Calculated properties

SrFeB (P4/nmm), (100) surface, 9.2 Å film; optB88-vdW; net magnetic moment μ 0.18 μ_B/atom
Hf2ZnC (P63/mmc, no. 194), (10-10)-oriented surface, 11.2-Å-thick slab; DFT-HSE06; theoretical VBM–CBM gap 0.00 eV
V6MnIn (Pm-3, no. 200), Zn_{Mn} center, site fraction 1/4; DFT-HSE06; substitution energy -1.91 eV
Mg14GaSn (P4/mmm, no. 123), neutral Ga_{Mg} center (site 4 of 5), 32 atoms/cell; r2SCAN-L; density of states within about 0.4 eV of the Fermi energy 0.409 states/eV per atom
In5GaAlP7 (R3m, no. 160), neutral V_{P} center (site 7 of 7), 42 atoms/cell; DFT-r2SCAN (remark: doubtful: the moment doesn't fit the electron count, so bands are partly filled on this k-mesh); net magnetic moment of the simulation cell (spin only) 0.875 μ_B; largest local magnetic moment (spin contribution) 0.097 μ_B
Ti2NbGe6, (001) film, ~14 Å slab cut parallel to {0001} of the hexagonal parent structure, with Mo occupying the outermost Ti sites; DFT-PBEsol; average nearest-neighbor distance 2.593 Å; thickness t measured between outermost atomic centres 11.52 Å; first-neighbor distance from a substitutional site to the film's host atoms 2.495 Å
Sn2F3Cl (P213, no. 198), Se_{Cl} center, site fraction 1/4; DFT-PBEsol (remark: doubtful); net magnetic moment of the simulation cell (spin only) 0.253 μ_B; largest local magnetic moment (spin contribution) 0.110 μ_B
Y9Zn2Ga (Cmmm, no. 65); SG4; volume 26.9 Å³ per atom
Cr2As (P4/nmm, no. 129), (001)-oriented surface, 6.2-Å-thick slab; DFT-r2SCAN; specific surface energy 0.93 J/m2
Ag3CuAl2 (P3m1, no. 156); DFT-r2SCAN; density of states within about 0.4 eV of the Fermi energy 0.279 states/eV per atom
Sr3Al3SiGeNbO14 (P3, no. 143); DD-PBE0; median photon energy of the optical transitions 13.41 eV
Ti2N2S (Cmc21, no. 36); DFT-PBEsol; heat of formation -1.28 eV/atom
Na2GaF5 (C2/m, no. 12); DFT-r2SCAN; volume 12.9 Å³ per atom
ordered Mg0.2Zn0.8Zr (P4/mmm, no. 123), (101)-oriented surface, 6.5-Å-thick slab; DFT-HSE06; density of states within about 0.2 eV of the Fermi energy 0.617 states/eV per atom
Ca3LaPd4 (P4/mmm, no. 123), Y_{La} center, site fraction 1/4; DFT-HSE06; substitution energy -0.30 eV
SnSi5C6 (C222, no. 21), N_{C} center (next to 4 Si), site fraction 1/12; DFT-HSE06 (remark: doubtful: it includes the strain energy of another functional's geometry); substitution energy -0.01 eV